| formula | space group | system | method | remark | result |
|---|---|---|---|---|---|
| 4H-silicon carbide | - | B–vacancy defect pair (BSi–VSi), most favourable atomic arrangement for each defect charge | HSE06 | the spin is unsure; not checked against measurements | lowest principal value of the elastic dipole tensor for q = -1, EF = E_VBM (positive = expansive) -8.7 eV; P2 (principal elastic dipole components ordered P1 ≤ P2 ≤ P3, positive = expansive), q = -1, EF = E_VBM -2.4 eV; P1 in the -1 charge state for EF = Ev (elastic dipole principal values ordered P1 ≥ P2 ≥ P3, positive for dilatation of the crystal) -1.4 eV |
| diamond cubic Si | Fd-3m | Te on Si's site next to Zn on Si's site, in its lowest form at each charge | DD-r²SCAN | - | lowest principal elastic dipole moment at charge 0 (positive sign: defect expands the lattice) 7.4 eV; intermediate eigenvalue of the elastic dipole tensor in charge state 0 (positive for lattice expansion) 8.9 eV; highest principal component of the elastic dipole tensor, P_max (charge state 0, positive for expansion of the host) 8.9 eV |
| wurtzite gallium(III) nitride | - | Mg–P defect pair (MgGa–PN), most favourable atomic arrangement for each defect charge | HSE06 | the pair may not be bound; not checked against measurements | lowest principal value of the elastic dipole tensor for q = -1, EF = E_VBM (positive = expansive) 19.9 eV; P2 (principal elastic dipole components ordered P1 ≤ P2 ≤ P3, positive = expansive), q = -1, EF = E_VBM 21.2 eV; P1 in the -1 charge state for EF = Ev (elastic dipole principal values ordered P1 ≥ P2 ≥ P3, positive for dilatation of the crystal) 21.2 eV |